Computed values

According to HSE, O vacancy with added N near the amorphous HfO$_{2}$/amorphous In$_{2}$O$_{3}$ interface (2.4 Å from interface 1 on the amorphous In$_{2}$O$_{3}$ side) (remark: one site in one model; a metastable level; the glass itself may hold the carrier; includes a wider rearrangement of the stack; this method missed its lab check) has a transition level above valence band of amorphous In2O3 (+3/+2) of 1.53 eV and a transition level above valence band of amorphous In2O3 (0/-1) of 1.89 eV.